Calculated properties

With BEEF-vdW, we obtain for monoclinic Ag4Cd2SnGeS8 in Pm, monoclinic (pressure: 4.5 GPa) a me* of 0.15 m0. With DFT-r2SCAN, we obtain for Ag3AsS4 in I-42m a me* of 0.15 m0. With DFT-PBEsol, we obtain for TiGeO4 in I-4 (+1.5% biaxial strain in the (001) plane) a me* of 2.34 m0. With DFT-PBEsol, we obtain for monoclinic GaNbO4 in C2/m, monoclinic a me* of 1.73 m0. Calculations on monoclinic BaS6 in C2/c, monoclinic with DFT-PBEsol yield a me* of 1.01 m0. With DFT-r2SCAN, we obtain for Fr3NaBrCl3 in Amm2 a me* of 0.39 m0. Calculations on CsLiTeBr4Cl2 in C2 (at 4 GPa) with optB88-vdW yield a me* of 0.88 m0. Calculations on trigonal ordered Al0.5Ga0.5N in P3m1, trigonal with DFT-PBEsol yield a me* of 0.23 m0.